Calculated properties

| Crystal | Symmetry | Theory | Result |
|---|---|---|---|
| BaSn2 | P-3m1 | HSEsol | magnetization M 0.00 μ_B/atom |
| BaPtC4N4 | P4/mcc | hybrid DFT (HSE06) | calculated bandgap energy 3.54 eV |